| Formula | Symmetry | Case | Functional | Remark | Result |
|---|---|---|---|---|---|
| ThSi2-type YSi2 | - | Mn substituting for Y, 1 in 10 | PBEsol | - | density of states N(E) averaged over approximately EF ± 0.4 eV 0.468 states/eV per atom; spin polarization near the Fermi level -5.31 %; total magnetic moment per cell 1.194 μ_B; maximum atom-resolved spin moment 1.290 μ_B |
| Nb1 P6 Ta4 W1 | Imm2 | Nb_Ta^0 (site 2 of 4), 36-site supercell | HSE06 | - | density of states N(E) averaged over approximately EF ± 0.4 eV 0.187 states/eV per atom |
| Cd3 S3 Te2 Zn2 | Cm | (0 1 0) surface, d_slab = 6.3 Å | vdW-DF2 | doubtful: it includes the strain energy of another functional's geometry | E_surf 0.34 J/m^2 |
| Si4 Ta3 Zr2 | P2_1/c | (0 1 0) surface, d_slab = 3.4 Å | PBEsol | - | E_surf 2.73 J/m^2 |
| IrO2 | Pa-3 | - | BEEF-vdW | - | density of states N(E) averaged over approximately EF ± 0.4 eV 0.631 states/eV per atom |
| Br2 Cu1 Li4 N1 | Immm | Te_Br, substitution level 1/10 | HSE06 | - | theoretical largest gap near EF 2.298 eV; theoretical HOMO-LUMO energy gap ΔEHL 0.000 eV; total magnetic moment per cell 1 μ_B; maximum atom-resolved spin moment 0.122 μ_B |
| In1 La8 Mg2 | C2/m | (0 0 1) surface, d_slab = 15.2 Å | r²SCAN | - | average nearest-neighbor distance ⟨dNN⟩ 3.359 Å; extent of the slab's atomic coordinates along the surface normal 13.64 Å; min. internuclear distance 3.241 Å |
| Mg6In8Ga | R-3 | - | r²SCAN | - | density of states N(E) averaged over approximately EF ± 0.4 eV 0.367 states/eV per atom |